First-principles data

When TiCrAs (P6̄2m, No. 189) is calculated with DFT (r2SCAN), the average on-site plus induced spin moment μ_s per Cr is 2.1 Bohr magnetons. We ran DFT (r2SCAN) on CsMn(SeO₄)₂ (C2/m, No. 12) and found that its average on-site plus induced spin moment μ_s per Mn is 4 Bohr magnetons. When MgNiSnO₄ (Imma, No. 74) is calculated with r2SCAN+U, the average on-site plus induced spin moment μ_s per Ni is 2 Bohr magnetons. We ran r2SCAN+U on Eu₂IrGa₃ (P6₃/mmc, No. 194) and found that its average on-site plus induced spin moment μ_s per Eu is 7.13 Bohr magnetons. When NiRuF₅ (C2/c, No. 15) is calculated with r2SCAN+U, the average on-site plus induced spin moment μ_s per Ni is 2 Bohr magnetons and the average on-site plus induced spin moment μ_s per Ru is 1 Bohr magnetons. When VO₂Te (C2/m, No. 12) is calculated with DFT (r2SCAN), the average on-site plus induced spin moment μ_s per V is 1.08 Bohr magnetons. When Co(CH₄N₂S)₂(SCN)₂ (P1̄, No. 2) is calculated with r2SCAN+rVV10, the average on-site plus induced spin moment μ_s per Co is 3 Bohr magnetons. When CaCu2O3 (Pmmn) is calculated with DFT (r2SCAN), the average on-site plus induced spin moment μ_s per Cu is 0.65 Bohr magnetons.